Simulation summary

When B2 NiAl (+3% shear strain between [110] and [001]) is calculated with AM05, the average DOS within approximately ±0.2 eV of the Fermi level is 0.409 states/eV per atom, the average Fermi velocity is 7.362 10⁵ m/s, the elastic strain energy is 4.284 meV atom⁻¹ and the τ_shear is 3.893 GPa.
When monoclinic TiNbMo2N4 (Cm) (at 4.5 GPa) is calculated with GGA-PBE, the average DOS within approximately ±0.2 eV of the Fermi level is 0.460 states/eV per atom.
We ran PBE+rVV10L on NiAl7 (Cmmm) (-3% uniaxial strain along [100]) and found that its average DOS within approximately ±0.2 eV of the Fermi level is 0.400 states/eV per atom.
When trigonal WTaSe3Te (P3m1) (-0.8% uniaxial strain along [11-20]) is calculated with optB86b-vdW, the average DOS within approximately ±0.2 eV of the Fermi level is 0.625 states/eV per atom.
When tetragonal TeO2Se (P4/mmm) (on the lattice of WO2Se) is calculated with SCAN, the average DOS within approximately ±0.2 eV of the Fermi level is 0.665 states/eV per atom and the average Fermi velocity is 3.359 10⁵ m/s.
We ran GGA-PBEsol on MnAu3B2C2 (P-6m2) and found that its average DOS within approximately ±0.2 eV of the Fermi level is 0.496 states/eV per atom.
When monoclinic TiNbVSi6 (P2) is calculated with r²SCAN, the average DOS within approximately ±0.2 eV of the Fermi level is 0.280 states/eV per atom.
When orthorhombic Sr2MnO3 (Immm) is calculated with GGA-PBE, the average DOS within approximately ±0.2 eV of the Fermi level is 0.155 states/eV per atom, the spin polarization near EF is -16.17 % and the largest atomic spin magnetic moment is 3.254 μ_B.
When rhombohedral Fe2CO (R-3m) is calculated with r²SCAN, the average DOS within approximately ±0.2 eV of the Fermi level is 0.846 states/eV per atom, the average Fermi velocity is 1.832 10⁵ m/s, the spin polarization near EF is -81.02 % and the largest atomic spin magnetic moment is 2.121 μ_B.
We ran GGA-PBE on CsCl-type PdIn and found that its average DOS within approximately ±0.2 eV of the Fermi level is 0.387 states/eV per atom and its average Fermi velocity is 9.595 10⁵ m/s.
We ran PBE+D3(BJ) on trigonal Hf2TaS3Se3 (P3m1) (-3.6% biaxial strain in the (0001) plane) and found that its average DOS within approximately ±0.2 eV of the Fermi level is 0.311 states/eV per atom, its elastic strain energy is 30.29 meV atom⁻¹ and its direction-averaged in-plane stress σip (positive for tension) is -6.212 GPa.
We ran r²SCAN on cubic LaPtSn (F-43m) and found that its average DOS within approximately ±0.2 eV of the Fermi level is 1.858 states/eV per atom and its average Fermi velocity is 1.719 10⁵ m/s.
We ran GGA-PBE on TiBiFe2O6 (R3) and found that its average DOS within approximately ±0.2 eV of the Fermi level is 0.736 states/eV per atom, its largest atomic spin magnetic moment is 3.557 μ_B and its spin polarization near EF is 21.30 %.
We ran LDA on tetragonal HfSiTe (P4/nmm) and found that its average DOS within approximately ±0.2 eV of the Fermi level is 0.177 states/eV per atom.
When orthorhombic AuCd4 (Ccce) is calculated with LDA (VWN) (remark: doubtful), the average DOS within approximately ±0.2 eV of the Fermi level is 0.324 states/eV per atom.
When rock-salt ZrN (Fm-3m) is calculated with PW91+SOC, the average DOS within approximately ±0.2 eV of the Fermi level is 0.336 states/eV per atom and the average Fermi velocity is 10.04 10⁵ m/s.
When rhombohedral W4CoNi (R-3m) is calculated with r²SCAN, the average DOS within approximately ±0.2 eV of the Fermi level is 0.823 states/eV per atom, the spin polarization near EF is 4.88 % and the largest atomic spin magnetic moment is 1.265 μ_B.
When trigonal AgSn2Sb2 (P-3m1) (at 2 GPa) is calculated with r²SCAN, the average DOS within approximately ±0.2 eV of the Fermi level is 0.482 states/eV per atom.
We ran WC on L12 Pd3Fe and found that its average DOS within approximately ±0.2 eV of the Fermi level is 0.815 states/eV per atom, its average Fermi velocity is 3.101 10⁵ m/s, its spin polarization near EF is -45.67 % and its largest atomic spin magnetic moment is 3.322 μ_B. Experimentally, it has an ordered moment of 2.73 μB (AuCu3 type, for Fe, literature value, atomic order possibly incomplete).
We ran LDA on orthorhombic TiMoSi2 (Pmm2) (+0.75% biaxial strain in the (001) plane) and found that its average DOS within approximately ±0.2 eV of the Fermi level is 0.462 states/eV per atom, its average Fermi velocity is 5.246 10⁵ m/s, its elastic strain energy is 1.540 meV atom⁻¹ and its direction-averaged in-plane stress σip (positive for tension) is 2.529 GPa.
We ran rev-vdW-DF2 on tetragonal CdSnS2 (P4mm) (remark: doubtful) and found that its average DOS within approximately ±0.2 eV of the Fermi level is 0.130 states/eV per atom.
When hexagonal TaW2N3 (P-6m2) (+2% biaxial strain in the (0001) plane) is calculated with r2SCAN+rVV10, the average DOS within approximately ±0.2 eV of the Fermi level is 0.403 states/eV per atom, the elastic strain energy is 16.64 meV atom⁻¹ and the direction-averaged in-plane stress σip (positive for tension) is 12.96 GPa.
We ran r2SCAN+rVV10 on tetragonal LaNiSi (I41md) (-3% biaxial strain in the (001) plane, other dimensions held) and found that its average DOS within approximately ±0.2 eV of the Fermi level is 0.674 states/eV per atom.
We ran AM05 on orthorhombic LaZnSn (Ima2) and found that its average DOS within approximately ±0.2 eV of the Fermi level is 0.550 states/eV per atom.
We ran GGA-PBEsol on Ti2ZrMoC4 (C2/m) (-1.5% biaxial strain in the (001) plane) and found that its average DOS within approximately ±0.2 eV of the Fermi level is 0.342 states/eV per atom.
When trigonal CrMnPSb (P3m1) (on the lattice of CrMnPAs) is calculated with GGA-PBEsol, the average DOS within approximately ±0.2 eV of the Fermi level is 0.891 states/eV per atom, the average Fermi velocity is 2.582 10⁵ m/s, the spin polarization near EF is -15.30 % and the largest atomic spin magnetic moment is 1.706 μ_B.
We ran LDA on monoclinic WNbCN (Pm) and found that its average DOS within approximately ±0.2 eV of the Fermi level is 0.522 states/eV per atom.
We ran rev-vdW-DF2 on hexagonal SnReSe4 (P-6m2) (-0.8% biaxial strain in the (0001) plane) and found that its average DOS within approximately ±0.2 eV of the Fermi level is 0.603 states/eV per atom, its elastic strain energy is 1.453 meV atom⁻¹ and its direction-averaged in-plane stress σip (positive for tension) is -1.208 GPa.
We ran GGA-PBE on hexagonal Ru6Ge2Si (P-6) and found that its average DOS within approximately ±0.2 eV of the Fermi level is 0.850 states/eV per atom.
When Pd3Cu3Al2 (R-3m) (at 4 GPa) is calculated with r²SCAN, the average DOS within approximately ±0.2 eV of the Fermi level is 0.332 states/eV per atom.
When BaRu2P2 (I4/mmm) (on the lattice of BaRu2As2) is calculated with GGA-PBE, the average DOS within approximately ±0.2 eV of the Fermi level is 0.338 states/eV per atom, the polarization-averaged intraband plasma energy is 2.950 eV, the bare in-plane plasma frequency ωp,ab is 3.144 eV, the free-carrier plasma energy in the c direction is 2.516 eV, the orientationally averaged ρλ figure of merit is 27.45 10⁻¹⁶ Ω m² and the ρ0λ within the basal plane is 25.83 10⁻¹⁶ Ω m².
When trigonal CdSnP2 (P3m1) (+1.5% uniaxial strain along [11-20], other dimensions held) is calculated with GGA-PBE, the average DOS within approximately ±0.2 eV of the Fermi level is 0.136 states/eV per atom, the elastic strain energy is 1.699 meV atom⁻¹ and the σ (uniaxial, tension positive) is 1.285 GPa.